Calculated properties

With ωB97M-V/SMD//B3LYP-D4, we obtain for the first intermediate in the aqueous cleavage of the Si-Si bond of Si(AsH2)(SiH3)(OH)-SiH3 (a cluster model of silicon with arsenic) by OH⁻ (3 further explicit waters, etchant at 1 mol/L, associative path; at this point: adduct) a WBI(Si–Si_leaving) of 0.93, a partial charge on the central Si from IAO population analysis of 0.89 e and an intrinsic atomic orbital (IAO) charge of the departing silicon of 0.32 e. Calculations on the first transition state in the aqueous cleavage of the Si-Si bond of SiH2(OH)-SiF3 (a cluster model of silicon) by HF2⁻ (3 further explicit waters, etchant at 1 mol/L, associative path; at this point: Si-F forms) with ωB97M-V/SMD//B3LYP-D4 yield a WBI(Si–Si_leaving) of 0.86, a partial charge on the central Si from IAO population analysis of 0.87 e, an intrinsic atomic orbital (IAO) charge of the departing silicon of 1.60 e and a WBI(Si–F, forming) of 0.10. Calculations on the intermediate in the aqueous oxidation of the Si-Si bond of SiH(SiH3)2-SiH3 (a cluster model of silicon) by H2O2 with HF (3 further explicit waters, etchant at 1 mol/L, its parts already together, multistep oxidation; at this point: with the bond whole) with ωB97M-V/SMD//B3LYP-D4 yield a WBI(Si–Si_leaving) of 0.93, a partial charge on the central Si from IAO population analysis of -0.02 e and an intrinsic atomic orbital (IAO) charge of the departing silicon of 0.51 e. Calculations on the second transition state in the aqueous oxidation of the Si-Si bond of SiH2(OH)-SiH3 (a cluster model of silicon) by H2O2 (3 further explicit waters, etchant at 1 mol/L, multistep oxidation; at this point: 2 H transfers) with ωB97M-V/SMD//B3LYP-D4 yield a WBI(Si–Si_leaving) of 0.95, a partial charge on the central Si from IAO population analysis of 0.86 e and an intrinsic atomic orbital (IAO) charge of the departing silicon of 0.32 e. With ωB97M-V/SMD//B3LYP-D4, we obtain for the first transition state in the aqueous oxidation of the Si-Si bond of Si(SiH3)(SnH3)(OH)-SiH3 (a cluster model of SiGeSn) by HO2⁻ (3 further explicit waters, etchant at 1 mol/L, multistep oxidation; at this point: Si-O forms) a WBI(Si–Si_leaving) of 0.96, a partial charge on the central Si from IAO population analysis of 0.45 e and an intrinsic atomic orbital (IAO) charge of the departing silicon of 0.38 e. With ωB97M-V/SMD//B3LYP-D4, we obtain for the second transition state in the aqueous oxidation of the Si-Si bond of SiH2(OH)-Si(GeH3)3 (a cluster model of SiGe) by H2O2 (3 further explicit waters, etchant at 1 mol/L, multistep oxidation; at this point: 2 H transfers) a WBI(Si–Si_leaving) of 0.88, a partial charge on the central Si from IAO population analysis of 0.92 e and an intrinsic atomic orbital (IAO) charge of the departing silicon of -0.11 e. With ωB97M-V/SMD//B3LYP-D4, we obtain for the second transition state in the aqueous cleavage of the Si-Si bond of Si(OH)3-SiH3 (a cluster model of silicon) by HF2⁻ (no further explicit waters, etchant at 1 mol/L, associative path; at this point: Si-Si breaks and 2 H transfers) a WBI(Si–Si_leaving) of 0.17, a partial charge on the central Si from IAO population analysis of 1.95 e and an intrinsic atomic orbital (IAO) charge of the departing silicon of -0.29 e. With ωB97M-V/SMD//B3LYP-D4, we obtain for the first transition state in the aqueous cleavage of the Si-Si bond of SiH2(OH)-SiH2SiH3 (a cluster model of silicon) by HF2⁻ (3 further explicit waters, etchant at 1 mol/L, associative path; at this point: Si-F forms) a WBI(Si–Si_leaving) of 0.94, a partial charge on the central Si from IAO population analysis of 0.90 e, an intrinsic atomic orbital (IAO) charge of the departing silicon of 0.16 e and a WBI(Si–F, forming) of 0.16. With ωB97M-V/SMD//B3LYP-D4, we obtain for the first intermediate in the aqueous cleavage of the Si-Si bond of SiH(SiH3)2-SiH3 (a cluster model of silicon) by water (helped by ethylenediamine) (3 further explicit waters, etchant at 1 mol/L, associative path; at this point: adduct) a WBI(Si–Si_leaving) of 0.96, a partial charge on the central Si from IAO population analysis of 0.27 e, an intrinsic atomic orbital (IAO) charge of the departing silicon of 0.35 e and a Wiberg bond order (WBO) of the new silicon–oxygen bond of 0.36. Calculations on the second transition state in the aqueous cleavage of the Si-Si bond of Si(OH)2F-SiH3 (a cluster model of silicon) by water (3 further explicit waters, in pure water, associative path; at this point: Si-Si breaks and 3 H transfers) with ωB97M-V/SMD//B3LYP-D4 yield a WBI(Si–Si_leaving) of 0.13, a partial charge on the central Si from IAO population analysis of 1.97 e and an intrinsic atomic orbital (IAO) charge of the departing silicon of -0.31 e. Calculations on the third transition state in the aqueous cleavage of the Si-Si bond of SiHF2-SiH3 (a cluster model of silicon) by HF2⁻ (3 further explicit waters, etchant at 1 mol/L, associative path; at this point: Si-Si breaks) with ωB97M-V/SMD//B3LYP-D4 yield a WBI(Si–Si_leaving) of 0.26, a partial charge on the central Si from IAO population analysis of 1.70 e and an intrinsic atomic orbital (IAO) charge of the departing silicon of -0.22 e. With ωB97M-V/SMD//B3LYP-D4, we obtain for SiH(OH)2-SiH3 dissolved in water (reactant, before attack at the bond written as a dash) a WBI(Si–Si_leaving) of 0.96, a partial charge on the central Si from IAO population analysis of 1.24 e, an intrinsic atomic orbital (IAO) charge of the departing silicon of 0.35 e, a highest occupied orbital eigenvalue εH of -10.141 eV and a LUMO level (possibly a diffuse orbital) of 0.832 eV. Calculations on the intermediate in the aqueous oxidation of the Si-Si bond of Si(SiH3)F2-SiH3 (a cluster model of silicon) by H2O2 with F⁻ (3 further explicit waters, etchant at 1 mol/L, its parts already together, multistep oxidation; at this point: adduct) with ωB97M-V/SMD//B3LYP-D4 yield a WBI(Si–Si_leaving) of 0.89, a partial charge on the central Si from IAO population analysis of 1.17 e, an intrinsic atomic orbital (IAO) charge of the departing silicon of 0.30 e and a Wiberg bond order (WBO) of the new silicon–oxygen bond of 0.52. With ωB97M-V/SMD//B3LYP-D4, we obtain for the first intermediate in the aqueous cleavage of the Si-Si bond of SiH(OH)-SiH2 in the ring SiH(OH)(SiH2)3 (a cluster model of amorphous silicon) by HF (3 further explicit waters, etchant at 1 mol/L, associative path; at this point: adduct) a WBI(Si–Si_leaving) of 0.74, a partial charge on the central Si from IAO population analysis of 0.94 e, an intrinsic atomic orbital (IAO) charge of the departing silicon of -0.01 e and a Wiberg bond order (WBO) of the new silicon–fluorine bond of 0.39. Calculations on the first transition state in the aqueous cleavage of the Si-Si bond of Si(SiH3)F2-SiH3 (a cluster model of silicon) by HCl (3 further explicit waters, etchant at 1 mol/L, its parts already together, associative path; at this point: Si-Cl forms and H transfer) with ωB97M-V/SMD//B3LYP-D4 yield a WBI(Si–Si_leaving) of 0.94, a partial charge on the central Si from IAO population analysis of 1.09 e, an intrinsic atomic orbital (IAO) charge of the departing silicon of 0.35 e and a WBI(Si–Cl, forming) of 0.18. Calculations on the second transition state in the aqueous cleavage of the Si-Si bond of SiH(OH)2-SiH3 (a cluster model of silicon) by F⁻ (3 further explicit waters, etchant at 1 mol/L, associative path; at this point: Si-Si breaks and H transfer) with ωB97M-V/SMD//B3LYP-D4 yield a WBI(Si–Si_leaving) of 0.17, a partial charge on the central Si from IAO population analysis of 1.69 e and an intrinsic atomic orbital (IAO) charge of the departing silicon of -0.30 e.